DFT results

ωB97M-V//ωB97X-D3(BJ) predicts that the gas-phase dissociative ionization e⁻ + InMe2(NHtBu) → InMe(NHtBu) + CH3⁺ + 2 e⁻ (remark: not checked against measurements) has a thermodynamic threshold energy at 0 K of 12.51 eV.

B2GP-PLYP-D3(BJ)//ωB97X-D3(BJ) gives the gas-phase dissociative electron attachment e⁻ + AlCl(SMe) → AlCl⁻ + SMe (remark: not checked against measurements) a thermodynamic threshold energy at 0 K of 1.70 eV.

r2SCAN-D4//ωB97X-D3(BJ) gives the gas-phase dissociative ionization e⁻ + NiF(dmap) → Ni(dmap)⁺ + F + 2 e⁻ (dmap: 1-dimethylamino-2-propoxo) (remark: not checked against measurements) a thermodynamic threshold energy at 0 K of 11.67 eV.

ωB97M-V//ωB97X-D3(BJ) predicts that the gas-phase dissociative ionization e⁻ + GaCl2(OSiH3) → GaCl2 + SiH3O⁺ (rearranged) + 2 e⁻ (remark: not checked against measurements) has a thermodynamic threshold energy at 0 K of 10.48 eV.